Simulation summary

Sn4Ge4TeSSe6 in Pm by SevenNet-l3i5 (machine-learned potential) (remark: doubtful: the cell and its end members may not have kept one structure) => formation energy referenced to the R3m phases of Sn2Ge2SSe3 and Sn2Ge2TeSe3 1.753 meV atom⁻¹